When FrPdH (space group Cmcm) is calculated with hybrid DFT (HSE06), the wavenumber of the lowest-lying optical phonon at the Brillouin zone centre (negative if imaginary) is 24.05 cm^-1.
We ran PET-OMat-S (machine-learned potential) on ZnCoMn$_2$ (space group P4mm, tetragonal) (at 5 GPa) and found that its wavenumber of the lowest-lying optical phonon at the Brillouin zone centre (negative if imaginary) is 188.3 cm^-1.